Simulation summary

Within r2SCAN, hcp Ru (11-21)[1-100] symmetric tilt grain boundary containing S (most open Ru substitutional site, solute coverage 1/0.84 nm⁻²) (remark: this method missed its lab check) is found to have an impurity segregation energy with respect to the substitutional position in bulk Ru (negative = attractive) of -1.40 eV.
Within r2SCAN, zinc at the coincidence-lattice interface of ruthenium (0001) with the titanium-terminated (111) face of TiN (substituting at the most open Ru lattice site, areal density one solute per 1.01 nm², 16:13 cell matching, rotation angle 13.9°, TiN in-plane strains of 0.3% and 0.3%) (remark: not checked against measurements; an idealized interface, with no sites tried inside the TiN) is found to have an impurity segregation energy with respect to the substitutional position in bulk Ru (negative = attractive) of -0.46 eV.